amorphous Al2O3 on β-Ga2O3(-201), O atom (bonded to 1 H at 1.03 Å and 3 Ga at 1.92 to 2.17 Å; bonded to the added H; 5.6 Å into the β-Ga2O3 from the interface) at an O vacancy with added 2 H (charge +4; 2.5 Å into the β-Ga2O3 from the interface) in a stack / PBEsol ΔSCF on HSE06 geometries (remark: atoms' shifts narrowly missed their lab check; one small model of the interface; the glass has partly ordered; includes a wider rearrangement of the stack; atoms move off their sites; the passivant doesn't stay bonded at the defect) / defect-induced shift in the O 1s binding energy of the same atom 2.40 eV / initial-state term of ΔE<sub>B</sub>(O 1s) relative to the same atom in the defect-free model 2.23 eV / contribution of final-state screening to the oxygen 1s XPS shift compared with the same atom without the defect 0.17 eV
hexagonal La<sub>2</sub>O<sub>3</sub>, Co-on-La substitution (Co<sub>La</sub>), charge -2, spin 1, about C1 symmetry, nucleus: O with 1 Co at 2.29 Å and 5 La at 2.54 to 2.84 Å, 2.29 Å from the atom with the most spin / PBEsol on HSE06 geometries / a<sub>iso</sub>(¹⁷O) -13.6 MHz / A<sub>dip</sub>(¹⁷O) (A∥ = A<sub>iso</sub> + 2A_dip) -5.19 MHz / eQV_zz/h at the ¹⁷O nucleus -1.47 MHz / Voronoi spin population of the atom 0.058 electrons
θ-Al<sub>2</sub>O<sub>3</sub>, interstitial Hf (Hf<sub>i</sub>) diffusion, path: the lowest for long-range travel along one line, charge +2 / r2SCAN (remark: depends on the cell's size; not checked against measurements) / activation energy for migration 2.69 eV
HfN [Fm-3m, No. 225], N vacancy at the cation-centered (111) coherent twin boundary / r2SCAN / V<sub>rel</sub> (far from the fault) 0.0 Å3
individual W adatom at the Mg(0001) B-step with triangular microfacets / transition-state theory on PBEsol with r²SCAN+rVV10's prefactor (remark: the same calculation in r2SCAN+rVV10 missed its lab check on barriers; the adatom is metastable, as it's lower once it enters or rearranges the surface; functionals disagree on its spin; the prefactor is assumed, and may be tenfold off) / rate constant k(25 °C) per path for hops along the step's lower edge 2.4e+10 s⁻¹ / rate constant k(100 °C) per path for hops along the step's lower edge 5.2e+10 s⁻¹
baddeleyite-type HfO<sub>2</sub>, Zr–O complex (Zr<sub>Hf</sub>–O<sub>i</sub>), charge -1, spin 1/2, about C1 symmetry, nucleus: O with 3 Hf at 2.05 to 2.10 Å, 4.44 Å from the atom with the most spin / DD-PBE0 on HSE06 geometries (remark: this charge is never the stable one) / a<sub>iso</sub>(¹⁷O) -5.01 MHz / A<sub>dip</sub>(¹⁷O) (A∥ = A<sub>iso</sub> + 2A_dip) -3.11 MHz / eQV_zz/h at the ¹⁷O nucleus -0.81 MHz / Voronoi spin population of the atom 0.017 electrons
gaseous Ti(CH2Ph)Cl3, name: (benzyl)trichlorotitanium / ωB97M-V//ωB97X-D3(BJ) / contribution of titanium 3d atomic orbitals to the molecular orbital holding the excess electron in the relaxed anion 80 % / contribution of chlorine 3p atomic orbitals to the molecular orbital holding the excess electron in the relaxed anion 12 % / fraction of the relaxed anion's excess-electron orbital outside the occupied free-atom shells 7 % / root-mean-square radius of the excess electron's orbital at the optimized anion geometry 1.2 Å
gas-phase reaction WCl<sub>2</sub>F<sub>4</sub> + HCl → WCl<sub>3</sub>F<sub>3</sub> + HF / ωB97X-D3(BJ) / Δ<sub>r</sub>S(298 K, 1 bar) 9.0 J/(mol K) / zero-point vibrational energy contribution to the heat of reaction 3.7 kJ mol⁻¹